| compound | symmetry | case | functional | density of states N(E) averaged over approximately E_F ± 0.4 eV [states/eV per atom] |
|---|---|---|---|---|
| HfTiGe | I4/mmm | neutral B interstitial, 30-atom cell | HSE06 | 0.522 |
| AsLaPt | P-6m2, hexagonal | Hf_La center, 1 in 12 | r²SCAN | 0.356 |
| L12-ordered Au3Cu | - | Ge_Au center, 1 in 24 | HSE06 | 0.253 |
| Nb3V8Zr | P3m1, trigonal | neutral Vac_Nb center (next to 4 Nb and 12 V), 36-atom cell | r2SCAN+D3(BJ) | 1.218 |